{"formula": "AlCsAs₂SeS₄", "sg": "P1", "xc": "r²SCAN", "magnetic moment per atom [μ_B/atom]": 0.00}
{"formula": "Ba2Zn(BO3)2", "sg": "C2/m", "xc": "HSE06", "computed minimum direct band gap [eV]": 5.70, "computed band-gap energy (incl. SOC) [eV]": 5.70}
{"formula": "YLuCaO₄", "sg": "Pnma", "xc": "r²SCAN+U ΔSCF, scaled to measurement", "est. first 4f-to-5d transition energy of Ce(III) in absorption [eV]": 2.39}
{"formula": "B2 RuSc", "case": "(211)-oriented surface", "xc": "r²SCAN", "E_surf [J m⁻²]": 2.18}
{"formula": "ZnBeSi₂As₄", "sg": "P222₁", "xc": "r²SCAN", "volume per atom [Å^3/atom]": 20.2}
{"formula": "NH4Cd2ClF4", "sg": "Pmmn", "xc": "r²SCAN", "magnetic moment per atom [μ_B/atom]": 0.00}
{"formula": "LiSr2Mg2ScN4", "sg": "P21", "xc": "r²SCAN", "magnetic moment per atom [μ_B/atom]": 0.00}
{"formula": "Sr3B2N4", "sg": "Cmmm", "xc": "r²SCAN", "volume per atom [Å^3/atom]": 16.6}